clean 2×1 Si(001) with all top-layer sites occupied by arsenic, neutral S atom on Si's site, surface supercell of 2.36 nm² by HSE06-D3(BJ)//r2SCAN+rVV10 (remark: r2SCAN+rVV10 missed its lab check; its electronic state is in doubt; may include the trapping of the dopant's carrier) → layer-9-to-layer-4 segregation energy, beneath-dimer-row position, negative values favour segregation -0.10 eV, layer-9-to-layer-6 segregation energy, negative values favour segregation -0.05 eV